- (110) Ca<sub>3</sub>Pd<sub>2</sub>As<sub>4</sub> surface (C2/m, no. 12), film thickness 8.1 Å: rMS-RPBEl WF 3.42 eV
- (100) ScTi<sub>2</sub>N<sub>2</sub> surface (Immm, no. 71), film thickness 9.3 Å: vdW-DF2 WF 3.58 eV
- (101) Ga<sub>6</sub>Sn surface (P4/nbm, no. 125), film thickness 7.1 Å: GGA-PBEsol WF 4.06 eV
- (110) TiVCrMn surface (F-43m, no. 216), film thickness 4.1 Å: r²SCAN WF 4.42 eV
- (311) L12 Pd<sub>3</sub>Cu surface, film thickness 11.5 Å: SOGGA WF 4.89 eV
- TiTa<sub>2</sub>W<sub>8</sub>, slab cut parallel to the (001) plane, thickness t ≈ 14 Å (ordered-cell indices), Nb substitution at the outermost W sites: WC WF 3.22 eV
- (10-10) ZrIrP surface (P-62m, no. 189), film thickness 16.6 Å: rev-vdW-DF2 WF 3.55 eV
- IrSn<sub>2</sub>, slab cut parallel to the (311) plane, thickness ≈ 8 Å, Ge substituted for the outermost Sn: r²SCAN WF 4.71 eV
- (110) Ta<sub>3</sub>Ru surface (Fm-3m, no. 225), film thickness 9.0 Å: r2SCAN+SOC WF 4.63 eV
- (10-10) V<sub>2</sub>W<sub>7</sub> surface (P-3m1, no. 164), film thickness 11.4 Å: GGA-PBEsol WF 4.24 eV
- Sr2AlO4 (I4/mmm), (100) surface, 9.4 Å film: GGA-PBEsol WF 4.92 eV
- (110) L10 FeNi surface, film thickness 3.5 Å: LDA WF 4.58 eV
- Co<sub>2</sub>PtSi<sub>2</sub>, slab cut parallel to the (100) plane, thickness t ≈ 13 Å (ordered-cell indices), Ni substitution at the outermost Co sites: OFR2 WF 4.97 eV
- (110) V<sub>3</sub>S<sub>4</sub> surface (C2/m, no. 12), film thickness 6.1 Å: PBEsol+SOC (remark: not the ground state) WF 4.92 eV
- (100) CaZn<sub>2</sub>GaAl surface (I-4m2, no. 119), film thickness 4.1 Å: LDA WF 3.37 eV
- (100) SrAu<sub>2</sub>SnSe<sub>4</sub> surface (I222, no. 23), film thickness 10.2 Å: LDA WF 5.78 eV
- (110) Ta<sub>5</sub>W<sub>4</sub>Ru surface (P4/mmm, no. 123), film thickness 9.0 Å: r2SCAN+SOC WF 4.79 eV
- (100) Ni<sub>3</sub>Si surface (I4/mmm, no. 139), film thickness 7.0 Å: TASK WF 4.34 eV
- (100) TaRu<sub>2</sub>Ge surface (I4/mmm, no. 139), film thickness 8.3 Å: HSE WF 4.64 eV
- (110) Sc<sub>4</sub>ZrRh<sub>5</sub> surface (P4/mmm, no. 123), film thickness 9.0 Å: GGA-PBEsol WF 4.08 eV
- NbPd8, (100) film, about 8 Å thick ({110} on the underlying cubic axes), with Ni for the outermost Pd: GGA-PBEsol WF 4.77 eV
- (001) IrNi surface (I4<sub>1</sub>/amd, no. 141), film thickness 9.3 Å: LDA WF 5.23 eV
- (100) NbWGe<sub>2</sub>Si<sub>2</sub> surface (C2/m, no. 12), film thickness 16.3 Å: GGA-PBEsol WF 4.27 eV
- (100) Ti<sub>2</sub>NbGe<sub>2</sub> surface (P4/mbm, no. 127), film thickness 13.6 Å: HSE WF 4.12 eV